DFT results

formula; space group; case; measured; theory; calculated energy gap [eV]
Sn2MnTe4(100) surface; C2/m; 20.3-Å-thick slab; -; HSE12; 0.00
Hf3ZrC4; P4/mmm; (110) surface, 4.6 Å film; -; DFT-r2SCAN; 0.00
Mg3CdZn2Te6; Cm; -; -; DD-r2SCANH; 2.33
ZrAu2Ga; Fm-3m; (110) surface, 4.6 Å film; -; DFT-PBEsol; 0.00
Nb5VW4; P4/mmm; (110) surface, 9.0 Å film; -; HSE12; 0.00
Mg3ScNi4(110) surface; P4/mmm; 6.5-Å-thick slab; -; DFT-HSE06; 0.00
corundum-type In2O3; R-3c; -; optical gap 3.7 eV (corundum (α)); PBEsol+D3(BJ); 1.15
La3SnSb2; Immm; (100) surface, 9.0 Å film; -; AM05; 0.00
HfPt2; I4/mmm; -; -; DFT-HSE06; 0.00
In2SSeTe; Cm; sheet, 3 layers; -; r2SCAN+D3(BJ); 0.00
FeZn2(001) surface; Cmcm; 4.2-Å-thick slab; -; HISS; 0.00
Fr2GeAs2; Ibam; -; -; HISS; 1.50